Calculated properties

Ba3Zr2TaO9 in P-3m1, neutral Zr-on-Ba antisite (site 2 of 2), 30-atom cell, from the pure elements | GGA-PBEsol | E_f 3.72 eV
tetragonal Rh2CuAl in #123, Cu_Al⁰, 32-atom simulation cell, with respect to the elemental phases | r²SCAN+SOC (remark: doubtful: it includes the strain energy of another functional's geometry) | E_f 2.73 eV
Pd12Ag3Cu in P4/mmm, neutral Pd vacancy (site 2 of 5), 32-atom cell, from the pure elements | r²SCAN+D3(BJ)-ATM | E_f 1.27 eV
monoclinic Sn2Ge3 in #8, Sn_Ge⁰ (site 2 of 6), tin-rich, 30 atoms/cell | LDA (remark: doubtful: it includes the strain energy of another functional's geometry) | E_f 0.03 eV
tetragonal Ti2NbSi2 in #127, V_Si⁰, 30-atom simulation cell, with respect to the elemental phases | r²SCAN | E_f 3.55 eV
orthorhombic Rb2Li4SbBi in #25, Rb_i⁰, 32-atom simulation cell, with respect to the elemental phases | WC (remark: doubtful: it includes the strain energy of another functional's geometry) | E_f 1.20 eV
tetragonal LaSnBi2 in #123, He_i⁰, 32-atom simulation cell, with respect to the elemental phases | r²SCAN | E_f 1.35 eV
orthorhombic perovskite scandium chromite, V_O⁰ (site 2 of 2), 40-atom simulation cell, with respect to the elemental phases | r²SCAN (remark: not the ground state) | E_f 5.80 eV
Mg3Zn3S4Te2 in P3m1, neutral Mg vacancy (site 3 of 3), 36-atom cell, from the pure elements | r²SCAN | E_f 2.84 eV
tetragonal ScAl5N6 in #115, V_N⁰ (site 2 of 3), 48-atom simulation cell, with respect to the elemental phases | GGA-PBEsol (remark: doubtful: the cell isn't fully relaxed) | E_f 5.30 eV
orthorhombic Y2Au4Zn5 in #69, Au_Zn⁰ (site 3 of 3), 33-atom simulation cell, with respect to the elemental phases | HSE (remark: doubtful: it includes the strain energy of another functional's geometry) | E_f 0.30 eV
orthorhombic SrIrIn6 in #51, V_Ir⁰, 32-atom simulation cell, with respect to the elemental phases | vdW-DF3-opt2 (remark: doubtful: it includes the strain energy of another functional's geometry) | E_f 1.01 eV
double perovskite strontium gallium tantalate in #225, V_O⁰, 40-atom simulation cell, with respect to the elemental phases | MS-PBEl (remark: doubtful: it includes the strain energy of another functional's geometry) | E_f 5.18 eV
MgV3O4F4 in Pm, neutral V vacancy (next to 6 O), 24-atom cell, from the pure elements | GGA-PBEsol | E_f 2.94 eV
hexagonal CaAu6Zn6 in #191, H_i⁰, 39-atom simulation cell, with respect to the elemental phases | r²SCAN | E_f 0.64 eV
triclinic Ti5Ni4P4 in #2, V_Ti⁰ (4-fold site), 26-atom simulation cell, with respect to the elemental phases | GGA-PBEsol (remark: doubtful: it relaxed to a cell whose proportions differ from the given one's by over 8%) | E_f 3.35 eV
tetragonal YFeIn5 in #123, B_i⁰, 28-atom simulation cell, with respect to the elemental phases | r²SCAN | E_f 1.93 eV
PdCuZnAl in P4mm, neutral Zn vacancy, 32-atom cell, from the pure elements | r²SCAN | E_f 1.32 eV
orthorhombic HgZn3Te4 in #25, F_i⁰, 32-atom simulation cell, with respect to the elemental phases | HSE (remark: doubtful: it includes the strain energy of another functional's geometry) | E_f -1.33 eV
TaVSi2As2 in P4mm, neutral As-on-Si antisite, 24-atom cell, from the pure elements | MACE-MPA-0 (machine-learned potential) | E_f 0.55 eV
hexagonal BaCaGa2Si2 in #194, V_Si⁰, 36-atom simulation cell, with respect to the elemental phases | r²SCAN+SOC | E_f 1.71 eV
rhombohedral Rb3NbSeTe3 in #160, Se_Te⁰, 32-atom simulation cell, with respect to the elemental phases | PET-OMat-S (machine-learned potential) | E_f -0.57 eV
Nb15In in Pm-3m, neutral In-on-Nb antisite (site 2 of 4), 32-atom cell, In-rich | r²SCAN | E_f -0.28 eV
tetragonal SrCa2YPt in #123, V_Y⁰, 30-atom simulation cell, with respect to the elemental phases | WC (remark: doubtful: it includes the strain energy of another functional's geometry) | E_f 1.84 eV